First-principles data

Task: estimate the r²SCAN result for Ru on the Al site at the CSL interface between Al-terminated θ-CuAl<sub>2</sub>(001) and O-terminated α-quartz SiO<sub>2</sub>(0001) (solute on an Al site 2.2 Å from the interface, one per 1.08 nm², 3:5 cell match, 15° rotation, SiO<sub>2</sub> strain 3.5% and -0.4%) (remark: not checked against measurements; an idealized interface, with no sites tried inside the SiO2; the partner has distorted; may depend strongly on the coverage; an atom of the other material was displaced; the solute relaxes over 1 Å off that site).
Answer: segregation energy from a substitutional site in bulk CuAl2 (negative if bound) -1.12 eV

Task: estimate the r²SCAN result for Ta replacing Cu at the (211) twin in θ CuAl<sub>2</sub> (Cu substitutional site, 3.1 Å off the boundary plane, 1 solute/0.74 nm²) (remark: not checked against measurements; a lower, rearranged form isn't counted).
Answer: segregation energy from a substitutional site in bulk CuAl2 (negative if bound) -0.07 eV

Q: What does r²SCAN give for Cl substituting for Al at the coincidence θ-CuAl<sub>2</sub>–TaN interface (Al-terminated CuAl<sub>2</sub>(001), Ta-terminated WC-type TaN(0001)) (on the most open Al position, 1 solute per 1.08 nm², 3:15 surface-cell ratio, 15° in-plane rotation, TaN under 0.1% and -3.7% strain) (remark: not checked against measurements; an idealized interface, with no sites tried inside the TaN)?
A: The segregation energy from a substitutional site in bulk CuAl2 (negative if bound) is -0.17 eV.